First-principles data

Al8Au2PdZnY4 (space group Cm) | r2SCAN | E_form: -0.70 eV per atom
NbHf3CN2 (space group Imm2), (0 1 0) surface plane, 11.3 Å thick film | r2SCAN | mean density of states in a window of roughly ±0.2 eV centred on EF: 0.458 states/eV per atom